Calculated properties

When Mn-site Cr in intermetallic MnPtNi₂ in I4̄m2 (substituted fraction x = 1/8) is calculated with DFT-r2SCAN (remark: doubtful), the DOS near E_F (about ±0.4 eV) is 0.867 states/eV per atom, the spin polarisation of the electronic states near the Fermi level is -54.96 %, the total magnetic moment per cell is 12.65 Bohr magnetons and the maximum spin magnetic moment on a single atom is 3.866 Bohr magnetons.